{"compound": "ZnInGaO4 (indium gallium zinc oxide)", "space_group": "#160", "system": "point defect Sn(Zn), ordered host, defect charge +2, defect density 1E20/cm³, carrier scattering of phonons omitted, direction-averaged", "method": "r2SCAN + T-matrix and Boltzmann transport", "remark": "this method missed its lab check on dopants that give free carriers; the defect's scattering is probably a little low; the real, disordered material conducts heat much less well", "lattice thermal conductivity at 300 K (free paths limited by boundaries to 20 nm) [W/(m K)]": 5.16, "lattice thermal conductivity at 300 K (free paths limited by boundaries to 100 nm) [W/(m K)]": 8.89, "lattice thermal conductivity at 300 K (free paths limited by boundaries to 1000 nm) [W/(m K)]": 15.0}
{"compound": "amorphous InGaZnO_x (In/Ga/Zn molar ratio 4/2/3)", "system": "H on metal at an O vacancy holding one H (charge +1)", "method": "LAK on r2SCAN geometries", "remark": "such values missed their lab check, which had only other elements; a learned potential made the glass; some sites include a lasting rearrangement of the glass", "size of the quadrupole coupling C_Q of ²H (mean over 18 sites) [MHz]": 0.058, "size of the quadrupole coupling C_Q of ²H (lowest of 18 sites) [MHz]": 0.024, "size of the quadrupole coupling C_Q of ²H (highest of 18 sites) [MHz]": 0.081, "scatter (1σ) of the size of the quadrupole coupling C_Q of ²H (over 18 sites) [MHz]": 0.020, "size of the quadrupole coupling C_Q of ²H (mean over the 5 sites where it's bonded to 2 In) [MHz]": 0.048, "size of the quadrupole coupling C_Q of ²H (mean over the 4 sites where it's bonded to 1 In and 1 Ga) [MHz]": 0.073}
{"compound": "isolated neutral Pd–Tl atom pair", "system": "lowest state found, impact parameter b = 0, vs. Ecm", "method": "scalar-relativistic LDA", "remark": "not checked against measurements", "distance of closest approach (at 1000 eV) [Å]": 0.753, "distance of closest approach (at 3000 eV) [Å]": 0.554}
{"compound": "(-111) facet of monoclinic HfO2 hydroxylated to 2.3 terminal and 2.3 bridging OH sites per nm²", "system": "band of the Zn-O stretch of O bonded to two Hf and Zn (mixed with the motion of the slab's own bonds; 2 modes per cell) at the reacting site after the step O-H* + ZnEt2 → O-ZnEt* + C2H6, computational cell 1.3 nm² in area", "method": "r2SCAN+rVV10", "remark": "the product may have lower forms", "mean length of the stretching bonds [Å]": 1.885, "Cartesian force constant between the bond's two atoms (along the bond) [eV/Å²]": 10.1}
{"compound": "gaseous BMe3(AsH3)⁺", "system": "doublet, cation of: (arsine)trimethylboron", "method": "ωB97X-D3(BJ)", "zero-point energy [eV]": 3.757}
{"compound": "an isolated pair of neutral Mn and Co atoms", "system": "lowest electronic state found, relative to the separate atoms", "method": "scalar-relativistic MP2", "remark": "not checked against measurements", "interaction energy (0.25 Å apart) [eV]": 7366.6, "interaction energy (0.3 Å apart) [eV]": 4736.9, "interaction energy (0.35 Å apart) [eV]": 3217.2, "interaction energy (0.4 Å apart) [eV]": 2283.9, "interaction energy (0.45 Å apart) [eV]": 1599.4, "interaction energy (0.5 Å apart) [eV]": 1111.4}
{"compound": "θ-TaN(0001), with a full layer of NH in the places of the next N", "system": "reaction N-H* + HfCl4 → N-HfCl3* + HCl (first ligand exchange), 0.89 nm² cell", "method": "r2SCAN+rVV10", "remark": "its electronic state is in doubt", "zero-point correction to the activation barrier (from the adsorbed state) [eV]": -0.16, "zero-point correction to the adsorption energy before reaction [eV]": 0.02}
{"compound": "Si substituting for Ni at the coincidence interface of NiAl(110) with bcc Ta(110)", "system": "Γ = 1/0.70 atoms/nm², 2:3 interface supercell, twisted by 0°, Ta lattice strained 0.1% and 0.1%", "method": "RPBE", "remark": "the same calculation in r2SCAN missed its lab check; an idealized interface, with no sites tried inside the Ta; a lower, rearranged form isn't counted; the conductor would break within itself first", "Rice-Wang change in the work of separation per solute atom (negative if embrittling) (solute on the Ta fracture surface) [eV]": -0.37}
{"compound": "a parallel bilayer of MoS2 sliding from AbA BcB to AbA CaC stacking", "system": "at -1% biaxial strain, sites lettered from the bottom, anions in capitals", "method": "rev-vdW-DF2", "remark": "the same calculation in r2SCAN+rVV10 missed its lab check; sensitive to the choice of valence shells", "width of a shear domain wall (Frenkel-Kontorova model) [nm]": 3.99}
{"compound": "O_i point defect near the interface of a-Al2O3 on a-InGa3Zn2O8", "system": "host a-Al2O3, depth from interface 2: 2.9 Å, bonded neighbors: 4 Al at q = +2, 3 Al at q = -2", "method": "DFT (r2SCAN)", "remark": "one site in one model; one charge is only metastable; the glass itself may hold the carrier; the same calculation in HSE06 missed its lab check", "transition level above valence band of amorphous InGa3Zn2O8 (+1/0) [eV]": -0.40}
{"compound": "cuprite copper(I) oxide", "system": "point defect N(O), most stable geometry for each charge state", "method": "hybrid DFT (HSE06)", "remark": "the supercell may bias an open shell's anisotropy; not checked against measurements", "transition level above the valence band top at a hydrostatic volume change of -1.5% (0/-1) [eV]": 0.620, "transition level above the valence band top at a hydrostatic volume change of +1.5% (0/-1) [eV]": 0.639, "transition level above the valence band top at -2% biaxial strain in the (001) plane in the most favourable orientation (0/-1) [eV]": 0.604, "transition level above the valence band top at +2% biaxial strain in the (001) plane in the most favourable orientation (0/-1) [eV]": 0.601, "transition level above the valence band top at -1% strain under uniaxial stress along [110] in the most favourable orientation (0/-1) [eV]": 0.619, "transition level above the valence band top at +1% strain under uniaxial stress along [110] in the most favourable orientation (0/-1) [eV]": 0.624}
{"compound": "F_O defect in amorphous In2O3", "system": "at an O site with original In–O bond lengths of 2.05, 2.11, 2.20 and 2.23 Å", "method": "HSE06 (relaxed in HSE06)", "remark": "a learned potential made the glass; not checked against measurements; one site in one model", "reaction energy of filling the O vacancy (negative if favourable) (from ½F2, charge 0 when empty and +1 when filled, Fermi level at the conduction band minimum) [eV]": -4.74, "reaction energy of filling the O vacancy (negative if favourable) (from ½F2, charge +2 when empty and +1 when filled, Fermi level at the conduction band minimum) [eV]": -4.56}
{"compound": "Si2N2O (disilicon dinitride oxide)", "space_group": "#36", "system": "(H(i)–Al(Si)) defect complex, defect charge +1, electron spin 1/2, point symmetry ~C1", "method": "DD-PBE0 on HSE06 geometries", "net spin on all the Al atoms [electrons]": 0.00, "net spin on all the H atoms [electrons]": 0.00, "net spin on all the N atoms [electrons]": 0.94, "net spin on all the O atoms [electrons]": 0.07, "net spin on all the Si atoms [electrons]": -0.01}
{"compound": "O-precovered Ru(0001) (0.25 ML, hcp sites, 2×2)", "system": "surface Ru atom (bonded to H, O and 9 Ru; 1.1 Å below the adsorbate-free surface's top heavy atom) beside the adsorbed product of the step RuCp2 → C10H9Ru* + H* (RuCp2 dissociates at a C-H bond of a ring), θ = 0.99 nm⁻²", "method": "PBEsol ΔSCF on r2SCAN+rVV10 geometries", "remark": "its lab check passed, but had no case like this; the product may have lower forms", "core-level Ru 3d5/2 binding energy (from the Fermi level, calibrated to one measured line) [eV]": 279.97, "core-level Ru 3d5/2 binding-energy shift (relative to the substrate's own line) [eV]": -0.02}
{"compound": "pre-reactive complex of the abstraction TaCl5 + CH3 → TaCl4 + CH3Cl in the gas phase", "system": "spin-1/2 state", "method": "PW6B95-D3(BJ)//ωB97X-D3(BJ)", "remark": "not checked against measurements; strong spin-orbit coupling is left out", "enthalpy at 298 K relative to the separated reactants [kJ/mol]": -25.9}
{"compound": "Si_3≡Si• near SiO2 on Si0.75Ge0.25(001) strained to the Si lattice", "system": "0.8 Å into the Si0.75Ge0.25 from interface 2, total charge 0, reaction: Si• + HF → Si-F + H", "method": "hybrid DFT (HSE06)", "remark": "one path at one site in one model; the released atom ends up bonded, not free; not checked against measurements", "forward barrier [eV]": 1.09}
{"compound": "nonpolar layered hexagonal GaN in which the layers are held flat and scandium substitutes for 50% of all cations while occupying only alternate basal layers", "system": "variable-cell relaxation to zero stress, Ga24Sc24N48 supercell", "method": "DFT-PBEsol", "lattice constant a [Å]": 3.535, "lattice constant c [Å]": 4.472}
{"compound": "H transfer to the surface, AlH3(N(CH3)3)* → AlH2(N(CH3)3)* + H*, on Al-terminated Al3Ta(110)", "method": "r2SCAN+rVV10//rev-vdW-DF2", "remark": "this method puts whole depositions too far uphill", "reaction energy (each species adsorbed separately) [eV]": 0.35}
{"compound": "yttrium-doped wurtzite Al0.75Sc0.25N (8.33% of cation sites)", "system": "(0001)-oriented film at -3% biaxial strain, single Al32Sc12Y4N48 special quasirandom structure", "method": "r2SCAN+rVV10", "remark": "not checked against measurements", "lattice constant a [Å]": 3.185, "lattice constant c [Å]": 5.194}
{"compound": "post-reactive complex in the gas-phase abstraction reaction of H atoms with MoO2Br2 to give MoO2Br and HBr", "system": "spin-1/2 state", "method": "PBE0-D3(BJ)//ωB97X-D3(BJ)", "remark": "not checked against measurements", "enthalpy at 298 K relative to the separated reactants [kJ/mol]": -57.7}
{"compound": "solid Sn(tBu)2(C5H4NSe)2 (C5H4NSe has SMILES [Se-]c1ccccn1)", "system": "molecular crystal, space group C2, 1 formula unit per primitive cell", "method": "rev-vdW-DF2", "remark": "this method missed its lab check on differences between like compounds", "change in zero-point energy on sublimation [kJ/mol]": -1.2}
{"compound": "pristine TiN(100)", "system": "surface Ti atom (bonded to 5 N, and to N of the adsorbate; 0.1 Å below the adsorbate-free surface's top heavy atom) beside intact adsorbed NF3, θ = 0.86 nm⁻²", "method": "r2SCAN on r2SCAN+rVV10 geometries", "remark": "at best metastable, as a reacted form is lower", "Bader charge of Ti (ground state) [e]": 1.80, "Bader charge of Ti (with the core hole, counting its charge) [e]": 1.43}
{"compound": "clean (110) facet of Mo", "system": "reaction [C4H9S]* + MoO2(acac)2 → acac* + [C4H9S]MoO2(acac) (MoO2(acac)2 = bis(acetylacetonato)dioxomolybdenum) at a full inhibitor layer of butanethiol (bound by BuSH → C4H9S* + ½ H2; 5.9 per nm²), less one molecule per cell,, 1.54 nm² of surface per supercell", "method": "r2SCAN+rVV10", "remark": "not checked against measurements; the separated products may be too high", "reaction energy (from the separated reactants to the separated products) [eV]": 1.37}
{"compound": "an extra Mo atom in hydrogenated amorphous carbon (a-C:H) with 36% H", "system": "charge 0, mean over cells' lowest sites", "method": "DFT (r2SCAN)", "remark": "the glass is a bond-switching model; an electronic state is unsure", "Bader charge of Mo [e]": 1.36, "net spin moment [μB]": 0}